DFT results

Formula; Space group; Case; Theory; Remark; Result
hcp Ru; P63/mmc; Ge migration by the vacancy mechanism, path: the lowest for long-range travel, on Ru's site, paired with a vacancy of Ru; DFT-PBEsol; "a rival form or path lies close; this method missed its lab check"; "Em(ΔV/V0 = -1.5%, hydrostatic strain) 2.195 eV; Em(ΔV/V0 = +1.5%, hydrostatic strain) 2.062 eV; migration barrier Em (ε_biaxial = -2%, (001) plane) 2.272 eV; migration barrier Em (ε_biaxial = +2%, (001) plane) 1.943 eV; activation energy for migration in the most favorable orientation, uniaxially stressed along [100] to -1% strain 2.073 eV; activation energy for migration in the most favorable orientation, uniaxially stressed along [100] to +1% strain 2.060 eV"
amorphous 1:3:6 indium-gallium-zinc oxide; -; "O atom (bonded to 1 Ga and 2 Zn; 3.81 Å from the defect) at an O vacancy holding one H (charge +1; as H on metal; the missing O was bonded to 1 In, 1 Ga and 2 Zn; nearest metals Ga at 1.9 Å, Zn at 2.0 Å, Zn at 2.4 Å, In at 2.8 Å and Zn at 3.6 Å)"; LAK on r2SCAN geometries; "such values missed their lab check; a learned potential made the glass"; ¹⁷O quadrupole coupling constant (C_Q) 5.12 MHz
4H-SiC; P63mc; Ti on Si's site next to a vacancy of Si, 4H polytype, charge -3, spin 1/2, on the hexagonal site of Si and the quasi-cubic site of Si, about C1 symmetry, nucleus: Ti with 4 C at 1.85 to 2.19 Å, part of the defect, 4.32 Å from the atom with the most spin; r2SCAN on HSE06 geometries; not checked against measurements; ⁴⁷Ti quadrupolar coupling constant -47.8 MHz
marcasite-type NiSb2; -; at the r2SCAN equilibrium geometry, lattice constants ordered c < a < b; DFT-PBEsol; -; "a-axis ρ₀λ figure of merit in the constant-mean-free-path approximation 13.2 ×10⁻¹⁶ Ω m²; resistivity–mean free path product for transport along b, constant-λ approximation 16.4 ×10⁻¹⁶ Ω m²; c-axis ρ₀λ figure of merit in the constant-mean-free-path approximation 12.2 ×10⁻¹⁶ Ω m²; ρ0λ from the directionally averaged conductivity in the constant-mean-free-path approximation 13.7 ×10⁻¹⁶ Ω m²"